{"formula": "interstitial oxygen close to the interface of o-HfO2(100) with amorphous SiO2", "case": "0.1 Å into the orthorhombic HfO2 from interface 1, bonded to 1 Hf + 1 O at charge +1, bonded to 1 Hf + 1 Si at charge -2", "xc": "DFT-HSE06", "remark": "one site in one model; this method missed its lab check", "Fermi energy, from the orthorhombic HfO2 VBM, at which charge states +1 and 0 are equally stable [eV]": 1.75, "adiabatic (+1/0) trap level below the orthorhombic HfO2 conduction band [eV]": 4.28, "(+1/0) charge transition level above the a-SiO2 VBM [eV]": 2.31, "CTL (+1/0) depth below the a-SiO2 CBM [eV]": 5.16, "Fermi energy, from the orthorhombic HfO2 VBM, at which charge states 0 and -2 are equally stable [eV]": 2.17, "adiabatic (0/-2) trap level below the orthorhombic HfO2 conduction band [eV]": 3.86}